Computed values

* W2GaCuO8 (space group No. 3): MACE-MPA-0 (machine-learned potential) lowest optical phonon at the zone centre (negative if imaginary) 90.95 cm⁻¹
* Sn2Si4CGe5 (space group No. 8), at 6 GPa: MS2 density of states within about 0.4 eV of the Fermi level 0.105 states/eV per atom
* rock salt RbBr (space group No. 225), at 1 GPa: r2SCAN calculated smallest direct gap 5.048 eV [expt.: RbBr (rock salt, Fm-3m) at ambient pressure: band gap = 7.2 eV (mostly low-temperature values)]
* ordered In0.25Ga0.25Sc0.5N (space group No. 160), -3% biaxial strain in the (0001) plane: PBE strain normal to the (0001) plane 1.972 %